Computed values

- GdHg (Pm-3m), (110) surface, 10.4 Å film: HSE06 hybrid DFT magnetic moment per atom 3.93 μB/atom
- (100) RhIr$_2$Cr surface (I$\bar{4}$m2, no. 119), 3.8 Å film: r2SCAN meta-GGA (remark: doubtful) magnetic moment per atom 0.69 μB/atom
- Fe$_2$Ti$_4$As$_3$, slab cut parallel to the (010) plane, about 11 Å thick ({10-10} on the underlying hexagonal axes), with Hf for the outermost Ti: DFT (PBEsol) magnetic moment per atom 0.36 μB/atom
- TaFeSr$_2$O$_6$ (P2$_1$/c, no. 14): r²SCAN-L (remark: not the ground state) magnetic moment per atom 0.50 μB/atom
- AlCoIr$_2$, slab cut parallel to the (11$\bar{2}$0) plane, about 8 Å thick, with Cu for the outermost Al: r2SCAN meta-GGA magnetic moment per atom 0.50 μB/atom
- (110) Cu$_4$Pd$_5$V surface (P4/mmm, no. 123), 8.5 Å film: DFT-LDA magnetic moment per atom 0.17 μB/atom
- Mn3Ge (Pm-3m), (311) surface, 5.4 Å film: DFT (PBEsol) (remark: doubtful) magnetic moment per atom 0.94 μB/atom
- K2VBr6 (C2/m): r²SCAN+D3(BJ)-ATM magnetic moment per atom 0.11 μB/atom
- (11$\bar{2}$0) Ni$_2$Pt$_2$Fe surface (R3m, no. 160), 8.0 Å film: r²SCAN+rVV10 magnetic moment per atom 1.11 μB/atom
- (100) beta-CrRbCl$_3$ surface, 12.0 Å film: HSE06 hybrid DFT (remark: not the ground state) magnetic moment per atom 0.80 μB/atom
- FrRuF6 (R-3m): r²SCAN+SOC magnetic moment per atom 0.37 μB/atom
- AlCoNiAg (Pmmm): TM magnetic moment per atom 0.25 μB/atom
- (11$\bar{2}$0) CrTl$_2$F$_6$ surface (P$\bar{3}$m1, no. 164), 8.7 Å film: HSE06 hybrid DFT magnetic moment per atom 0.22 μB/atom
- (11$\bar{2}$0) Al$_2$GdSi$_2$ surface (P$\bar{3}$m1, no. 164), 4.2 Å film: r²SCAN+SOC magnetic moment per atom 1.43 μB/atom
- (001) AlNi$_4$ surface (Imma, no. 74), 17.8 Å film: DFT (PBEsol) magnetic moment per atom 0.14 μB/atom
- (100) Rh$_3$MnSc$_2$ surface (Cmmm, no. 65), 8.7 Å film: HSE06 hybrid DFT magnetic moment per atom 0.80 μB/atom